Simulation summary

formula  symmetry  system  theory  remark  result
ScCoGe  Pnma, no. 62  -  DFT (r2SCAN)  -  root-mean-square displacement of germanium atoms along a at 298 K 0.069 Å; rms vibrational amplitude of Ge in the b direction at 298 K 0.063 Å; √⟨u_c²⟩ of Ge at 298 K 0.074 Å
ordered ZnTe0.75Se0.25  P-43m, no. 215  T = 600 K  r2SCAN+rVV10  -  frequency ω at which the normalized cumulative κL reaches 50% 34 1/cm; frequency ω at which the normalized cumulative κL reaches 90% 83 1/cm
Ca4(CN2)N2  Pnma  electrons  r2SCAN+SOC  -  (PF/τ)_max (300 K) 3.1 ×10¹⁰ W/(m K² s); (PF/τ)_max (600 K) 7.8 ×10¹⁰ W/(m K² s); (PF/τ)_max (900 K) 13 ×10¹⁰ W/(m K² s)
Na8As2Se  C2/m, no. 12  -  r2SCAN+rVV10  -  frequency of the highest phonon mode 242 1/cm; highest long-wavelength LO phonon frequency ωLO 242 1/cm; first moment of the normalized phonon density of states 138 1/cm; Debye temperature ΘD based on the mean phonon frequency ⟨ω⟩ 264 K; largest gap in the vibrational density of states (VDOS) 0 1/cm; ZPE 25.6 meV/atom
Rb2PbCr2O8  R-3m  -  hybrid DFT (HSE06)  -  ion-clamped dielectric constant 3.44; refractive index 1.86; Δn 0.192; reflectivity below the band gap 0.090; electronic part of the polarisability (αel) 22.4 Å³ per formula unit
WSiO5  C2/c  electrons  r2SCAN+SOC  -  thermopower S with 1e+18 carriers/cm³ at 600 K -729 μV K⁻¹; thermopower S with 1e+19 carriers/cm³ at 600 K -531 μV K⁻¹; thermopower S with 1e+20 carriers/cm³ at 600 K -334 μV K⁻¹; thermopower S with 1e+21 carriers/cm³ at 600 K -148 μV K⁻¹
BaSrS2  P4/nmm  -  r2SCAN+rVV10  -  barium phonon band centre 96 1/cm; strontium phonon band centre 110 1/cm; sulfur phonon band centre 187 1/cm
Mn2VF6  P42/mnm, no. 136  -  r2SCAN+U  -  volume 13.0 A^3/atom
NdPdGa  Pnma  -  DFT (r2SCAN)  -  maximum phonon energy 23 meV
AgMoO3F  P21/m, no. 11  -  DFT (r2SCAN)  -  energy above hull (E_hull) 0.0 meV/atom; cohesive energy 4.80 eV/atom; calculated density 5.32 g/cc
BaSr(SO4)2  P-3m1  -  DFT (r2SCAN)  -  volume 17.0 A^3/atom
Ag2IrF6  C2/m  -  DFT (r2SCAN)  -  shortest Ir–F distance 1.93 Å; shortest Ag–F distance 2.36 Å
huebnerite manganese tungsten oxide  -  -  r2SCAN+U and HSE06  -  highest polar LO phonon frequency 887 1/cm
SrSn4Te5  Immm, no. 71  -  r2SCAN+SOC  The undoped crystal's own electrons and holes change the coefficient by 10 μV/K or more up to 10¹⁸ per cm³ at 600 K and up to 10¹⁹ at 900 K, and the second set's often at heavier doping and lower temperature too. Those values hang on the gap, and on giving electrons and holes the same relaxation time. r2SCAN usually makes a gap too narrow. HSE06 gives these bands a gap of 0.48 eV  σaa/τ at zero doping and T = 300 K 0.0016 ×10¹⁸ per Ω m s; σaa/τ at zero doping and T = 600 K 0.13 ×10¹⁸ per Ω m s; σaa/τ at zero doping and T = 900 K 0.89 ×10¹⁸ per Ω m s; σbb/τ at zero doping and T = 300 K 0.0025 ×10¹⁸ per Ω m s; σbb/τ at zero doping and T = 600 K 0.23 ×10¹⁸ per Ω m s; σbb/τ at zero doping and T = 900 K 1.7 ×10¹⁸ per Ω m s
ordered In0.125Ga0.875N  Cm, no. 8  -  DFT (r2SCAN)  -  constant-volume specific heat capacity at 298 K 0.398 J/g·K
FeB2O4  P-1, no. 2  -  r2SCAN+U  -  Fe RMS displacement per axis at 298 K 0.071 Å; B RMS displacement per axis at 298 K 0.063 Å; O RMS displacement per axis at 298 K 0.065 Å